DFT results

a-InGaZnO (In:Ga:Zn = 4:2:3), O atom (neighbours Ga at 1.84 Å (which has 3 O), Zn at 1.97 Å (4 O), In at 2.11 Å (5 O), In at 2.63 Å (6 O); 2.82 Å from the defect) at an O vacancy (charge +1; the missing O was bonded to 1 In, 1 Ga and 1 Zn; nearest metals Ga at 1.7 Å, In at 2.0 Å, Zn at 2.3 Å, In at 3.2 Å and Zn at 3.4 Å) by LAK on r2SCAN geometries (remark: not checked against measurements; a learned potential made the glass; this form is never the stable one in HSE06) -> isotropic component of the ¹⁷O hyperfine tensor -21.9 MHz, smallest-magnitude ¹⁷O A-tensor principal component -11.5 MHz, intermediate-magnitude principal component of the oxygen-17 hyperfine interaction -11.6 MHz, principal ¹⁷O hyperfine coupling constant of largest magnitude -42.6 MHz
[VF5(H2O)]⁰(aq), octahedral, S = 0 by ωB97M-V/SMD//B3LYP-D4 with no outer waters -> minimum V–F Wiberg bond order 0.83, WBI_max(V–F) 0.93, Wiberg bond index (WBI) of the V–water bond 0.32